DFT results

Ta3Mo13 [Amm2], Hf substituting for Ta (site 1 of 2), 1 in 6 by HSE12s -> electronic DOS in a window of about ±0.4 eV centered on the Fermi energy 0.415 states/eV per atom
Ir8Pt [I4/mmm], neutral Ir vacancy (next to 11 Ir and 1 Pt), 27-atom cell by PBEsol -> electronic DOS in a window of about ±0.4 eV centered on the Fermi energy 1.012 states/eV per atom
triclinic LaAu3As2 [P-1, #2] by r2SCAN -> electronic DOS in a window of about ±0.4 eV centered on the Fermi energy 0.168 states/eV per atom
monoclinic ScIrO4 [P21/c, #14], Pd incorporated on the Ir sublattice (Pd_Ir), 1 in 8 by BLYP -> electronic DOS in a window of about ±0.4 eV centered on the Fermi energy 0.569 states/eV per atom
cubic MnCo2Sn [Fm-3m, #225], Sb incorporated on the Mn sublattice (Sb_Mn), 1 in 8 by LDA -> electronic DOS in a window of about ±0.4 eV centered on the Fermi energy 0.461 states/eV per atom, near-E_F spin polarization 27.39 %, net spin magnetisation per cell 38.26 μ_B, max. atomic spin moment m_s 3.504 μ_B
tetragonal RuAuZn2 [P4/mmm, #123] by v2-sregTM -> electronic DOS in a window of about ±0.4 eV centered on the Fermi energy 0.400 states/eV per atom
tetragonal Cu6ZnO8 [I4/mmm, #139] by PBEsol -> electronic DOS in a window of about ±0.4 eV centered on the Fermi energy 0.469 states/eV per atom
orthorhombic SrCaIrPtSn4 [Amm2, #38] by BLYP -> electronic DOS in a window of about ±0.4 eV centered on the Fermi energy 0.452 states/eV per atom, formation energy referenced to the Amm2 phases of Sr2IrPtSn4 and Ca2IrPtSn4 -0.032 meV/atom
orthorhombic Zr6Al2InN3 [Cmcm, #63] by r2SCAN -> electronic DOS in a window of about ±0.4 eV centered on the Fermi energy 0.374 states/eV per atom, formation energy referenced to the P63/mmc phases of Zr2InN and Zr2AlN 6.092 meV/atom
orthorhombic Nb5Te [Cmmm, #65], neutral vacancy on the Te sublattice (V_Te), 24-atom cell by optB86b-vdW -> electronic DOS in a window of about ±0.4 eV centered on the Fermi energy 0.989 states/eV per atom
rhombohedral Sr3Rh2Cu [R-3c, #167], neutral vacancy on the Rh sublattice (V_Rh), 24-atom cell by PBEsol -> electronic DOS in a window of about ±0.4 eV centered on the Fermi energy 0.571 states/eV per atom
orthorhombic Cd4LaLi [Pmma, #51] by r2SCAN -> electronic DOS in a window of about ±0.4 eV centered on the Fermi energy 0.514 states/eV per atom
Y8InSn5 [I-4], neutral Sn vacancy (site 2 of 2), 28-atom cell by HSE06 (remark: doubtful: the average over energy may be far from the value at the Fermi level itself, and can even change the other way) -> electronic DOS in a window of about ±0.4 eV centered on the Fermi energy 0.458 states/eV per atom
Mg3Pd12Ga [P4/mmm], neutral Pd vacancy (site 4 of 5), 32-atom cell by r2SCAN -> electronic DOS in a window of about ±0.4 eV centered on the Fermi energy 0.748 states/eV per atom
tetragonal TaMo2C2 [P4/mbm, #127] by PBEsol -> electronic DOS in a window of about ±0.4 eV centered on the Fermi energy 0.557 states/eV per atom, Hill shear modulus 50.55 GPa, Young's modulus (Voigt–Reuss–Hill average) 144.2 GPa, single-crystal elastic constant C11 405.2 GPa, single-crystal elastic constant C12 385.6 GPa, single-crystal elastic constant C13 214.8 GPa
cubic Sc6Si2C [Fm-3m, #225], Zr incorporated on the Sc sublattice (Zr_Sc), 1 in 24 by r2SCAN -> electronic DOS in a window of about ±0.4 eV centered on the Fermi energy 0.865 states/eV per atom
tetragonal SrGa2Al6 [P4/mmm, #123], neutral Al on the Ga site (Al_Ga), 36-atom cell by PBEsol -> electronic DOS in a window of about ±0.4 eV centered on the Fermi energy 0.414 states/eV per atom
orthorhombic La2GaAl5 [Amm2, #38] by r2SCAN+SOC -> electronic DOS in a window of about ±0.4 eV centered on the Fermi energy 0.304 states/eV per atom
tetragonal Mg9AgIn2 [P4/mmm, #123], Hg incorporated on the In sublattice (Hg_In), 1 in 8 by AM05 -> electronic DOS in a window of about ±0.4 eV centered on the Fermi energy 0.414 states/eV per atom
monoclinic Ba4Mo2S7O [C2/m, #12] by HSE06 (remark: doubtful: a missing or small moment may come from starting with too little spin, or none) -> electronic DOS in a window of about ±0.4 eV centered on the Fermi energy 0.307 states/eV per atom
Zr5Ga4 [P63/mcm] by r2SCAN+SOC -> electronic DOS in a window of about ±0.4 eV centered on the Fermi energy 0.842 states/eV per atom
tetragonal Ir3Cu [P4/mmm, #123], Rh incorporated on the Ir sublattice (Rh_Ir) (next to 12 Ir), 8.33% Rh by r2SCAN -> electronic DOS in a window of about ±0.4 eV centered on the Fermi energy 0.823 states/eV per atom
monoclinic Rh5NiIn6 [P2/m, #10] by HSEsol -> electronic DOS in a window of about ±0.4 eV centered on the Fermi energy 0.288 states/eV per atom
TiV2N [P4/nmm] by r2SCAN+rVV10 -> electronic DOS in a window of about ±0.4 eV centered on the Fermi energy 0.758 states/eV per atom
monoclinic Sn3Ge7Si6 [Cm, #8] by optB88-vdW -> electronic DOS in a window of about ±0.4 eV centered on the Fermi energy 0.056 states/eV per atom
monoclinic Nb3B4 [C2/m, #12] by BEEF-vdW -> electronic DOS in a window of about ±0.4 eV centered on the Fermi energy 0.306 states/eV per atom
monoclinic Ga2AlN2As [Pm, #6] by mTASK -> electronic DOS in a window of about ±0.4 eV centered on the Fermi energy 0.050 states/eV per atom
D024 TiPd3 [P63/mmc, #194], Sb incorporated on the Pd sublattice (Sb_Pd) (site 2 of 2), 1 in 36 by PBEsol -> electronic DOS in a window of about ±0.4 eV centered on the Fermi energy 0.708 states/eV per atom
orthorhombic Fe5Pt6Ni [Cmmm, #65], neutral vacancy on the Fe sublattice (V_Fe) (site 2 of 3), 36-atom cell by r2SCAN+rVV10 -> electronic DOS in a window of about ±0.4 eV centered on the Fermi energy 0.574 states/eV per atom, near-E_F spin polarization -50.88 %, net spin magnetisation per cell 55.89 μ_B, max. atomic spin moment m_s 3.473 μ_B
monoclinic Pt2Cu3 [Pm, #6], neutral vacancy on the Cu sublattice (V_Cu) (site 5 of 6), 30-atom cell by HSE06 -> electronic DOS in a window of about ±0.4 eV centered on the Fermi energy 0.364 states/eV per atom
FeRh4 [I4/mmm], Os substituting for Fe, 1 in 5 by r2SCAN (remark: not the ground state) -> electronic DOS in a window of about ±0.4 eV centered on the Fermi energy 1.165 states/eV per atom, near-E_F spin polarization 0.40 %, net spin magnetisation per cell 13.5 μ_B, max. atomic spin moment m_s 3.215 μ_B
2H-NbSe2 [P63/mmc], Pd substituting for Nb, 1 in 8 by GFN1-xTB (tight binding) (remark: doubtful: it relaxed to a cell whose proportions differ from the given one's by over 8%) -> electronic DOS in a window of about ±0.4 eV centered on the Fermi energy 0.797 states/eV per atom